Calculated properties

ferroelectric orthorhombic HfO2, Sc-for-Hf substitution next to a C-for-O substitution, charge 0, spin 1/2, on the O site with 3 Hf at a mean 2.10 Å, about C1 symmetry, nucleus: C with 1 O at 1.42 Å, 1 Sc at 2.21 Å and 3 Hf at 2.21 to 2.75 Å, part of the defect and with the most spin by HSE (remark: this charge is never the stable one; the electron may be partly the host's own) -> isotropic ¹³C hyperfine coupling constant 37.7 MHz, dipolar part of the ¹³C hyperfine interaction, (A∥ − A_iso)/2 56.7 MHz, net spin within the atom's Voronoi cell 0.621 electrons, l = 0 projected spin population in the atom's PAW sphere 0.016 electrons, integrated p spin density inside the atomic PAW sphere 0.301 electrons
atomic H adsorbed on Co/Si-terminated CoSi(100) precovered with 1.9 (EtCp) per nm², 1.56 nm² cell by optB88-vdW//rev-vdW-DF2 (remark: the same calculation in rev-vdW-DF2 missed its lab check on clean surfaces; the clean surface's cell may differ in width) -> change in adsorption energy relative to the clean surface (positive = weaker binding) -0.04 eV
clean GaN(0001) with a 2×2 Ga-adatom reconstruction, reaction B(C2H5)3(g) → B(C2H5)2* + C2H5* (dissociative adsorption; B(C2H5)2 goes to the Ga adatom and C2H5 to the Ga rest atom) at an adatom and the nearest rest atom (bare Ga and bare Ga), surface supercell of 1.05 nm² by r²SCAN+rVV10 -> TS distance between the B and Ga atoms that become bonded 2.25 Å, TS distance between the C and Ga atoms that become bonded 2.13 Å, transition-state interatomic distance of the B–C bond broken in the reaction 2.00 Å, lower bound on the imaginary frequency of the transition state 502 1/cm
atomic hydrogen incorporated interstitially just below the (100)-oriented Mo surface, least strongly bound atom of the H adlayer (15.1 nm⁻², 12 per cell), lowest-energy site at a depth of up to 2.15 Å, other adatoms remaining on the surface by r²SCAN+rVV10 on rescaled rev-vdW-DF2 geometries (remark: the same calculation in rev-vdW-DF2 missed its lab check on pure metals) -> ΔE relative to on-surface H 1.00 eV
non-crystalline In–Ga–Zn oxide with [In]:[Ga]:[Zn] = 4:1:1, Zn atom (bonded to 5 O; to 6 O without the defect; 3.91 Å from the defect) at an O vacancy (charge +2; the missing O was bonded to 4 In; nearest metals In at 2.0 Å, In at 2.3 Å, In at 2.5 Å, In at 2.6 Å and In at 3.1 Å) by r²SCAN (remark: such values missed their lab check; a learned potential made the glass; includes a lasting rearrangement of the glass) -> ⁶⁷Zn quadrupolar coupling constant C_Q 9.2 MHz, asymmetry parameter η of the electric field gradient tensor 0.86
an O vacancy near the interface of amorphous HfO2 on amorphous InGaZnO4, 2.0 Å into the amorphous InGaZnO4 from interface 2 by TASK (remark: one site in one model; shallow levels aren't counted; a nearby site is lower; a lower state of another sort isn't counted; a lower structure may be missing) -> equilibrium trap charge state with E_F at E_v of a-InGaZnO4 2 e, stable charge q with the Fermi energy at the amorphous InGaZnO4 conduction-band edge 0.00 e
non-polar orthorhombic (Pbcn) HfO2 with N on 3.12% of the anion sites and H on 3.12% of the anion sites, no applied stress or strain, modeled with a Hf32O60N2H2 cell by GGA-PBEsol (remark: not checked against measurements) -> relative energy with respect to the ferroelectric Pca2_1 phase 94.2 meV per formula unit
Cu2O (Pn-3m, cubic), vacancy on the O sublattice next to a Cl-for-O substitution, lowest-energy configuration for each charge state by HSE (remark: the supercell may bias an open shell's anisotropy; a charge isn't stable at this strain; not checked against measurements) -> formation energy relative to the unstrained crystal at -1.5% hydrostatic volume strain, defect charge 0 -91 meV, formation energy relative to the unstrained crystal at +1.5% hydrostatic volume strain, defect charge 0 66 meV, formation energy relative to the unstrained crystal at -2% biaxial strain in the (001) plane, most stable orientation, defect charge 0 -79 meV, formation energy relative to the unstrained crystal at +2% biaxial strain in the (001) plane, most stable orientation, defect charge 0 8 meV, E_form(ε = -1%) − E_form(ε = 0), uniaxial σ ∥ [110], q = 0, lowest-energy orientation -51 meV, E_form(ε = +1%) − E_form(ε = 0), uniaxial σ ∥ [110], q = 0, lowest-energy orientation -42 meV
adlayer of cod on Al/Cu-terminated θ-CuAl2(101), 1.88 nm² cell, cod: 1,5-cyclooctadiene by rev-vdW-DF2 (remark: lies above a mixture of thinner and denser layers in rev-vdW-DF2) -> work function for an areal density of 1.1 adsorbates per nm² 4.30 eV, mean net charge per adsorbate from Bader analysis, coverage 1.1 per nm² -0.73 e, work function for an areal density of 2.7 adsorbates per nm² 4.07 eV, mean net charge per adsorbate from Bader analysis, coverage 2.7 per nm² -0.76 e
pristine anatase TiO2(101), C atom (in C6H14N; bonded to H, N and 2 C; C-N 1.47 Å, C-C 1.53 to 1.54 Å) of the adsorbed product of the step SiH3* → SiH2* + H* (earlier: SiH3(NiPr2) dissociates at its bond to NiPr2), adsorbate coverage of 0.86 per nm² by HSE06 ΔSCF on r²SCAN+rVV10 geometries (remark: not checked against measurements; the product may have lower forms) -> core-level C 1s binding-energy shift (relative to C bonded to H, N and 2 C in gaseous SiH3(NiPr2)) -0.56 eV
non-crystalline In–Ga–Zn oxide with [In]:[Ga]:[Zn] = 5:1:6, H atom (neighbours In at 1.81 Å (which has 4 O), In at 2.08 Å (5 O), In at 2.21 Å (3 O); nearest O at 2.47 and 2.63 Å) at an O vacancy with one H 2.5 Å away (charge -1; as H on metal; the missing O was bonded to 3 In; the metals nearest to the vacant site are In at 1.9 Å, In at 2.2 Å, In at 2.4 Å, In at 2.5 Å and Ga at 3.6 Å) by LAK on r²SCAN geometries (remark: such values missed their lab check, which had only other elements; a learned potential made the glass; it may ionize in a larger cell; metals trap two of the electrons, and in HSE06 such forms are almost never as stable as charge +1; includes a lasting rearrangement of the glass) -> electric quadrupole coupling constant C_Q of the ²H nucleus 0.056 MHz, asymmetry parameter η of the electric field gradient tensor 0.48
encounter complex for gas-phase conversion of YCl3 and AlH(CH3)2 into YHCl2 and Al(CH3)2Cl by ligand exchange, spin singlet by ωB97X-D3(BJ) -> Y–Cl separation for the bond that undergoes scission in the reaction 2.56 Å, Mayer bond order of the reaction's scissile Y–Cl bond 0.62, Al–H separation for the bond that undergoes scission in the reaction 1.58 Å, Mayer bond order of the reaction's scissile Al–H bond 0.96, d(Y–H) for the bond formed by the reaction 4.31 Å, Mayer bond order of the new Y–H bond made by the reaction 0.00
β-Si3N4(0001) with 6.0 NH2 and 6.0 NH per nm², band of the antisymmetric N-H stretch of weakly hydrogen-bonded NH2 bonded to Si (one mode per cell) at the reacting site after the step N-H* + Hf(NMe2)4 → N-Hf(NMe2)3* + HNMe2, 1.5 nm² cell by GGA-PBEsol (remark: not checked against measurements; the product may have lower forms) -> IR intensity per cell from the dynamic dipole normal to the surface 0.4 km/mol
non-crystalline In–Ga–Zn oxide with [In]:[Ga]:[Zn] = 2:3:1, Ga atom (neighbours O at 1.82, 1.83, 1.84 and 1.88 Å; nearest metal Ga at 3.04 Å; 2.37 Å from the defect) at interstitial H (charge +1; as a hydroxyl; nearest metals Ga at 2.4 Å, In at 2.5 Å, Ga at 2.5 Å, Ga at 2.8 Å and Ga at 3.0 Å) by LAK on r²SCAN geometries (remark: such values missed their lab check; a learned potential made the glass; includes a lasting rearrangement of the glass) -> gallium-71 quadrupolar coupling C_Q 12.8 MHz, asymmetry parameter η of the electric field gradient tensor 0.47
W on the Ru site at the Σ3 (111)[1-10] symmetric tilt grain boundary of CsCl-type RuAl, solute coverage 6.49 atoms/nm² by r²SCAN -> nearest-neighbor W-Ru distance (shortest) 2.36 Å, nearest-neighbor W-Al distance (shortest) 2.68 Å, Q_Bader of solute W -0.08 e, normal expansion relative to the clean grain boundary 0.30 Å
ZrSi2 (Cmcm, orthorhombic), vacancy on the Zr sublattice next to interstitial O by LAK + defect scattering theory (remark: not checked against measurements; another form has nearly the same energy) -> Tr(Δρ_0)/(3c) (c → 0) 77.7 μΩ cm per at.%
gas-phase dissociative ionization e⁻ + GeMe2(CF3) → GeMe(CF3) + CH3⁺ + 2 e⁻ by CCSD(T)//ωB97X-D3(BJ) (remark: not checked against measurements) -> thermodynamic threshold energy at 0 K 11.86 eV
amorphous SiO2 with 4.1 OH per nm², C atom (in C12H34N4Zr; bonded to 3 H and N; one of 4 alike) of reacted Zr(NEtMe)4 (turned into C12H34N4Zr (with H2 from the slab, on O)), coverage 0.69 per nm² by HSE06 ΔSCF on r²SCAN+rVV10 geometries (remark: not checked against measurements; one small patch, and a learned potential made the glass; the surface is metastable, as it has a lower form; other products may be lower) -> C 1s core-level binding-energy shift relative to C bonded to 3 H and N in gaseous Zr(NEtMe)4, averaged over 4 such atoms 0.74 eV
the gas-phase abstraction TaH3Cp2 + NH2 → TaH2Cp2 + NH3 by ωB97M-V//ωB97X-D3(BJ) -> κ_Eckart (highest TS, 100 °C) 1, κ_Eckart (highest TS, 200 °C) 1, κ_Eckart (highest TS, 300 °C) 1, κ_Eckart (highest TS, 400 °C) 1
the reactant complex of the gas-phase protolysis RuOF4 + H2O2 → RuO(OOH)F3 + HF, singlet by PW6B95-D3(BJ)//ωB97X-D3(BJ) (ωB97X-V for some structures) (remark: not checked against measurements) -> ΔH(298 K) relative to separated reactants -46.0 kJ/mol
alpha-Al2O3 (R-3c), La on Al's site next to a vacancy of O, charge +2 by r²SCAN (remark: such values missed their lab check, which had only other elements) -> ΔE_B(Al 2p) w.r.t. perfect bulk (initial-state approx., 1 atom, 2.0 Å from defect center) 0.86 eV, ΔE_B(Al 2p) w.r.t. perfect bulk (initial-state approx., 1 atom, 2.8 Å from defect center) 0.57 eV, ΔE_B(Al 2p) w.r.t. perfect bulk (initial-state approx., 1 atom, 3.4 Å from defect center) 0.95 eV, ΔE_B(Al 2p) w.r.t. perfect bulk (initial-state approx., 1 atom, 4.3 Å from defect center) 0.74 eV
amorphous In-Zn oxide (In:Zn = 1:5), O atom (neighbours Zn at 1.95 Å (which has 4 O), Zn at 1.96 Å (5 O), Zn at 1.99 Å (4 O), In at 2.15 Å (4 O); 3.33 Å from the defect) at an O vacancy holding one H (charge 0; as H on metal; the missing O was bonded to 2 In and 1 Zn; nearest metals Zn at 2.0 Å, In at 2.1 Å, In at 2.6 Å, Zn at 2.8 Å and Zn at 3.0 Å) by r²SCAN (remark: not checked against measurements; a learned potential made the glass; it may ionize in a larger cell; this form is never the stable one in HSE06) -> ¹⁷O isotropic hyperfine coupling constant -26.7 MHz, ¹⁷O hyperfine coupling A_xx (smallest-magnitude principal value) -19.6 MHz, ¹⁷O hyperfine principal value (intermediate in magnitude) -19.8 MHz, principal ¹⁷O HFCC (largest in magnitude) -40.8 MHz
ordered In0.25Al0.75As (P-43m, cubic), Au-for-Al substitution, ordered alloy, elemental reference states for all atomic chemical potentials by HSE (remark: not checked against measurements) -> defect formation enthalpy with the Fermi energy at midgap 2.53 eV, equilibrium charge state for a mid-gap Fermi level -1 e, E_form at the VBM (q = -1) 3.60 eV, E_form at the VBM (q = -2) 4.75 eV
polar orthorhombic (Pca21) HfO2 with La on 6.25% of the cation sites and compensating vacancies on 1.56% of the O sites, (111) film at -3% biaxial strain, one quasi-random Hf30La2O63 cell, uniform polarization reversal with oxygen crossing the cation planes, through Pbcm by r²SCAN (remark: the same calculation in r2SCAN+rVV10 missed its lab check; real films switch at far lower fields) -> intrinsic coercive field from max. dE/dP along the path, forward switching 15.3 MV/cm, intrinsic coercive field from the maximum slope of the switching path, backward 16.9 MV/cm
amorphous ZrF4, reaction Zr* + PMe3(g) → Zr(PMe3)* at a top Zr atom (originally bonded to 6 F), 1.39 nm² cell by r²SCAN+rVV10 (remark: not checked against measurements; one site of one small amorphous model) -> energy change on ligand uptake -1.50 eV
amorphous InGaZnO4 surface carrying 6.9 × 10¹⁴ OH/cm², band of the umbrella of CH3 bonded to Si (3 modes per cell) at the reacting site after the step O-H* + SiMe3(NMe2) → O-SiMe3* + HNMe2, simulation cell of 1.2 nm² by GGA-PBEsol (remark: not checked against measurements; one small patch, and a learned potential made the glass; the product may have lower forms) -> IR intensity per cell from the dynamic dipole normal to the surface 32 km/mol
hydroxylated bixbyite In2O3(111), with 3.4 bridging OH per nm², C atom (in C2H3O2; bonded to 3 H and C) of reacted acetic acid (split into C2H3O2 (on In) and H (on O)), coverage 0.56 per nm² by r²SCAN+rVV10 (remark: other products may be lower) -> d(C–H) 1.09 Å, bonded C–C distance 1.51 Å, height above the topmost non-hydrogen atom of the adsorbate-free surface 2.4 Å
initially pristine α-MoO3(010) with HF adsorbed at 10.8 nm⁻², cell area 1.29 nm² by HSE06//r²SCAN+rVV10 (remark: a rebuilt layer, which a real surface needn't reach; the slab may be too thin) -> vacuum level shift relative to the unmodified surface, referenced to the electrostatic potential deep in the slab -0.68 eV
the aqueous cleavage of the Si-Si bond of SiH2(SiH3)-SiH3 (a cluster model of silicon) by water, 6 further explicit waters, in pure water, direct path with no adduct by PBE0-D3(BJ)/SMD//B3LYP-D4 (remark: this method missed its lab check) -> ΔG‡ at 25 °C (maximum rise in G from the reactants or any prior minimum) 114.8 kJ/mol, log10 of the Eyring rate constant per bond (s⁻¹) in pure water at 25 °C -7.3
TaCl5 adsorbed on W(110)-(2×1)-O with 0.5 ML O in threefold hollows, molecularly adsorbed at 0.88 per nm² by r²SCAN+rVV10 (remark: at best metastable, as a reacted form is lower in r2SCAN+rVV10) -> deformation energy of the surface 0.57 eV, distortion energy of the adsorbate, E_dist,ads 1.94 eV, interaction energy of the strained adsorbate and surface in the distortion/interaction analysis -4.25 eV, non-local van der Waals contribution to the adsorption energy -0.80 eV, zero-point energy change upon adsorption (ΔZPE) 0.02 eV, maximum harmonic frequency of the adsorbate 398 1/cm
amorphous Al2O3 sandwiched between Mo(110) electrodes with 6.2 additional O atoms/nm², O atom (bonded to 3 Al at 1.74 to 1.93 Å; 2.8 Å from the defect's centre; 3.1 Å into the amorphous Al2O3 from the electrode's outer plane) at H on O's site (1.0 Å outside the electrode's outer plane) in a stack by r²SCAN ΔSCF (remark: atoms' shifts narrowly missed their lab check; one small model of the interface; the stack has a lower, rebuilt form; the shift's zero is unsure by a few tenths of an eV) -> E_B(O 1s) − ⟨E_B⟩(O 1s in defect-free amorphous Al2O3, 3–5.5 Å from the metal) -0.56 eV
Au (Fm-3m, cubic), free-standing (111) slab, 1.19 nm thick,, slab of 5 atomic layers, ordered O adlayer (6.8 atoms/nm²) on the top surface by r²SCAN (remark: partly reconstructed from the ideal cut; the adsorbed layer is unstable against desorbing as molecules) -> z(O) − z(highest film atom) 0.57 Å, d_min(O_ads–Au) 2.03 Å